When intermetallic Sc5Ir4Pd [P4/mmm] is calculated with r2SCAN meta-GGA, the product of resistivity and electron mean free path along the least favourable axis is 33.7 ×10⁻¹⁶ Ω m².